Computed values

## YPtAg [Cmcm, No. 63], (010) surface, slab thickness = 19.0 Å
MACE-MPA-0 (machine-learned potential) results
surface energy: 1.29 J/m²

## Nb6Mo5Rh [Immm, No. 71], (001) surface, slab thickness = 6.8 Å
DFT-PBEsol results
surface energy: 3.13 J/m²